DFT results

harmonic transition-state theory on optB88-vdW//rev-vdW-DF2 predicts that the reaction Ir(hfac)(CO)2* + H* → Ir(CO)2* + Hhfac* on Ir(211) (Hhfac: hexafluoroacetylacetone (enol), hfac: hexafluoroacetylacetonate) (remark: the same calculation in rev-vdW-DF2 missed its lab check on barriers; the path may rise further; only an estimate, as no saddle converged) has a log10(k_f/s⁻¹) at 200 °C, per site at unit coverages of -0.1, a log10(k_f/s⁻¹) at 300 °C, per site at unit coverages of 2.3, a log10(k_f/s⁻¹) at 400 °C, per site at unit coverages of 4.0 and a log10 k_b (s⁻¹ per site, unit coverages) at 300 °C of 0.8.

harmonic transition-state theory on optB88-vdW//rev-vdW-DF2 predicts that the elementary step Si2H6* → SiH3SiH2* + H* on F-covered Mo(110) with 7.1 preadsorbed F atoms per nm² (1.12 nm² surface supercell) (remark: the same calculation in rev-vdW-DF2 missed its lab check on clean surfaces' barriers; the layer rearranges into a higher form than its reference, and a lower one may exist; an adsorbate has partly split; an adsorbed state may be short-lived; it may split as it lands) has a log10 of the forward rate constant in s⁻¹ at 200 °C of 11.6, a log10 of the forward rate constant in s⁻¹ at 300 °C of 11.9 and a log10 of the forward rate constant in s⁻¹ at 400 °C of 12.2.

harmonic transition-state theory on rev-vdW-DF2 predicts that the rearrangement of Hf(NH2)F2* into Hf(HF)(NH)F* on the Hf/N termination of HfN(100) (remark: this method missed its lab check on barriers; no saddle, and the path may rise further) has a log10 of the forward rate constant in s⁻¹ at 200 °C of -14.2, a log10 of the forward rate constant in s⁻¹ at 300 °C of -9.2, a log10 of the forward rate constant in s⁻¹ at 400 °C of -5.7 and a log10 of the reverse rate coefficient in s⁻¹ at 300 °C of 8.0.

harmonic transition-state theory on r2SCAN+rVV10//rev-vdW-DF2 gives the reaction Rh(EtCp)(cod)* → Rh(cod)* + (EtCp)* on Rh(100) (cod: 1,5-cyclooctadiene) (remark: the same calculation in rev-vdW-DF2 missed its lab check on barriers; an adsorbed state has a lower form, perhaps behind a barrier; only an estimate, as no saddle converged) a log10 of the forward rate constant in s⁻¹ at 200 °C of 10.0, a log10 of the forward rate constant in s⁻¹ at 300 °C of 10.4 and a log10 of the forward rate constant in s⁻¹ at 400 °C of 10.7.

harmonic transition-state theory on optB88-vdW//rev-vdW-DF2 gives the reaction Ru(Me-amd)2(CO)2* → Ru(CH3NC(CH3)NCH2)(Me-amd)(CO)2* + H* on Ru(0001) precovered with 12.6 Si per nm² (1.59 nm² cell, Me-amd: N,N'-dimethylacetamidinate) (remark: the same calculation in rev-vdW-DF2 missed its lab check on clean surfaces' barriers; the surface itself rearranges; an adsorbed state may be short-lived; the layer has a lower arrangement that the search missed; the search may have missed a lower arrangement of the layer) a log10 of the forward rate constant in s⁻¹ at 200 °C of 6.4, a log10 of the forward rate constant in s⁻¹ at 300 °C of 7.3 and a log10 of the forward rate constant in s⁻¹ at 400 °C of 8.0.

harmonic transition-state theory on RPBE//rev-vdW-DF2 predicts that the reaction TiCp2* → Ti(Cp)* + (Cp)* on Si/Ti-terminated C54-TiSi2(131) (axes a < b < c) (remark: an adsorbate's ring lies on the surface, and has nearly left its metal) has a log10 of the forward rate constant in s⁻¹ at 200 °C of 6.2, a log10 of the forward rate constant in s⁻¹ at 300 °C of 7.4 and a log10 of the forward rate constant in s⁻¹ at 400 °C of 8.2.

harmonic transition-state theory on rev-vdW-DF2 gives Al(C2H5)Cl(ads) → AlCl(ads) + C2H5(ads) on Al-terminated ZrAl3-type ZrAl3(110) (remark: this method missed its lab check on barriers) a log10 of the forward rate constant in s⁻¹ at 200 °C of 8.2, a log10 of the forward rate constant in s⁻¹ at 300 °C of 8.9, a log10 of the forward rate constant in s⁻¹ at 400 °C of 9.4 and a log10 k_b (s⁻¹ per site, unit coverages) at 300 °C of 11.9.

harmonic transition-state theory on rev-vdW-DF2 gives *H2O + *I → *HI + *OH on NiSi(010) (Ni/Si-terminated, cell axes b < a < c) (remark: this method missed its lab check on barriers) a log10(k_f/s⁻¹) at 200 °C, per site at unit coverages of 4.5, a log10(k_f/s⁻¹) at 300 °C, per site at unit coverages of 6.0, a log10(k_f/s⁻¹) at 400 °C, per site at unit coverages of 7.0 and a log10 k_b (s⁻¹ per site, unit coverages) at 300 °C of 9.2.

harmonic transition-state theory on r2SCAN+rVV10//rev-vdW-DF2 predicts that the reaction Al(N(CH3)2)2(Cp)* → Al(N(CH3)2)(Cp)* + N(CH3)2* on Al-terminated NiAl(100) (remark: the same calculation in rev-vdW-DF2 missed its lab check on barriers; an adsorbate's ring lies on the surface, and has nearly left its metal) has a log10 of the forward rate constant in s⁻¹ at 200 °C of 4.6, a log10 of the forward rate constant in s⁻¹ at 300 °C of 6.1, a log10 of the forward rate constant in s⁻¹ at 400 °C of 7.3 and a log10 k_b (s⁻¹ per site, unit coverages) at 300 °C of 4.0.

harmonic transition-state theory on RPBE//rev-vdW-DF2 gives the cleavage of CH2N* into HCN* and H* on Al/Cu-terminated η2-CuAl(001) (setting with b shortest and a longest) a log10 of the forward rate constant in s⁻¹ at 200 °C of 0.0, a log10 of the forward rate constant in s⁻¹ at 300 °C of 2.3, a log10 of the forward rate constant in s⁻¹ at 400 °C of 3.9 and a log10 k_b (s⁻¹ per site, unit coverages) at 300 °C of 6.8.

harmonic transition-state theory on optB88-vdW//rev-vdW-DF2 gives the reaction Al(C2H5)(acac)* → Al(acac)* + C2H5* on Al/Cu-terminated θ-CuAl2(101) (acac: acetylacetonate) (remark: the same calculation in rev-vdW-DF2 missed its lab check on barriers) a log10 of the forward rate constant in s⁻¹ at 200 °C of 2.9, a log10 of the forward rate constant in s⁻¹ at 300 °C of 4.6, a log10 of the forward rate constant in s⁻¹ at 400 °C of 5.9 and a log10 k_b (s⁻¹ per site, unit coverages) at 300 °C of 10.8.

harmonic transition-state theory on rev-vdW-DF2 gives CH2CH(CH2)O* dissociation to CH2CHCH2* + O* at the (111) surface of platinum (remark: this method missed its lab check on barriers) a log10 of the forward rate constant in s⁻¹ at 200 °C of 1.7, a log10 of the forward rate constant in s⁻¹ at 300 °C of 3.7, a log10 of the forward rate constant in s⁻¹ at 400 °C of 5.2 and a log10 k_b (s⁻¹ per site, unit coverages) at 300 °C of 0.8.

harmonic transition-state theory on optB88-vdW//rev-vdW-DF2 gives the reaction Ru(cyclo[CCHCHCHCH])(Cp)* → Ru(Cp)* + cyclo[CCHCHCHCH]* on Al/Ru-terminated RuAl(110) (remark: the same calculation in rev-vdW-DF2 missed its lab check on barriers; an adsorbate's ring lies on the surface, and has nearly left its metal; the barrier may be too low, as DFT didn't follow the whole path) a log10 of the forward rate constant in s⁻¹ at 200 °C of 5.8, a log10 of the forward rate constant in s⁻¹ at 300 °C of 7.1 and a log10 of the forward rate constant in s⁻¹ at 400 °C of 8.0.

harmonic transition-state theory on RPBE//rev-vdW-DF2 gives the reaction Zr(cyclo[CCHCHCHCH])(CH3)2(Cp)* → Zr(CH3)2(Cp)* + cyclo[CCHCHCHCH]* on Si-terminated ZrSi2(021) (axes c < a < b) (remark: the path may rise further; only an estimate, as no saddle converged) a log10 of the forward rate constant in s⁻¹ at 200 °C of 0.5, a log10 of the forward rate constant in s⁻¹ at 300 °C of 2.8, a log10 of the forward rate constant in s⁻¹ at 400 °C of 4.5 and a log10 k_b (s⁻¹ per site, unit coverages) at 300 °C of 1.6.

harmonic transition-state theory on r2SCAN+rVV10//rev-vdW-DF2 gives the decomposition of SiH3Cl* to SiH2Cl* + H* over silicon-terminated tetragonal MoSi2(112) with preadsorbed molybdenum (19.4 atoms/nm²) (1.24 nm² surface supercell) (remark: the same calculation in rev-vdW-DF2 missed its lab check on clean surfaces' barriers; an adsorbed state may be short-lived; it may split as it lands; the path may rise further; only an estimate, as no saddle converged) a log10 of the forward rate constant in s⁻¹ at 200 °C of 10.1, a log10 of the forward rate constant in s⁻¹ at 300 °C of 10.6 and a log10 of the forward rate constant in s⁻¹ at 400 °C of 10.9.